Computed values

RaEuCl₄ [No. 123] by r2SCAN+rVV10 => total magnetic moment per atom 1.17 μB/atom
Ba₇SrAu₃ [No. 8] by r2SCAN+rVV10 => total magnetic moment per atom 0.05 μB/atom
FrZnVF₆ [No. 74] by r2SCAN+U => total magnetic moment per atom 0.00 μB/atom
CuFe₂O₂(PO₄)₂ [No. 14] by r2SCAN+U => total magnetic moment per atom 0.00 μB/atom